DFT results

Calculations on an O atom (in CH3O; bonded to C, and to Ga of the surface; accepting an H bond from O) of reacted MeOH (split into CH3O (on Ga) and H (on O)) on amorphous InGaZnO4 surface at a coverage of 6.9 OH per nm² (coverage = 0.86/nm2) with HSE06 ΔSCF on r²SCAN+rVV10 geometries (remark: its lab check passed, but had no case like this; one small patch, and a learned potential made the glass; the surface is metastable, as it has a lower form; other products may be lower) yield an EB(O 1s) (adsorbate-free surface E_vac = 0, calibrated to one experimental line) of 536.00 eV and a binding energy offset of the oxygen 1s photoemission peak from the substrate's own peak of 1.46 eV.
Calculations on the CH3C(CH2)C(C)CH2* + O* → CH2C(C)C(CH2)CH2* + OH* step on the (10-15) surface of Ru with harmonic transition-state theory on rev-vdW-DF2 (remark: this method missed its lab check on barriers; the barrier may be too low, as DFT didn't follow the whole path) yield a base-10 logarithm of the per-site forward rate constant in s⁻¹ at 200 °C and unit coverages of -3.8, a base-10 logarithm of the per-site forward rate constant in s⁻¹ at 300 °C and unit coverages of -0.9, a base-10 logarithm of the per-site forward rate constant in s⁻¹ at 400 °C and unit coverages of 1.1 and a base-10 logarithm of the per-site reverse rate constant in s⁻¹ at 300 °C and unit coverages of 1.9.